crystal  space group  system  theory  remark  isotropic ¹³⁷Ba hyperfine coupling a [MHz]  anisotropic ¹³⁷Ba hyperfine parameter b (A∥ = a + 2b) [MHz]
monoclinic HfO2  P21/c  Ba on Hf's site next to N on O's site, charge +2, spin 1/2, on the O site with 3 Hf at a mean 2.08 Å, about C1 symmetry, nucleus: Ba with 9 O at 2.32 to 3.16 Å and 1 N at 2.85 Å, part of the defect, 2.85 Å from the atom with the most spin  PBEsol on HSE06 geometries  the isotropic part lacks core polarization  19.6  3.28